Within r²SCAN+SOC, a 2D form of Nb₂W₂MoS₁₀ (remark: doubtful: it includes the strain energy of another functional's geometry) is found to have a formation energy from the elements of -1.03 eV atom⁻¹.

HfV₂C₂Si (space group P3m1) was studied in PBE, where its formation energy from the elements equals -0.51 eV atom⁻¹.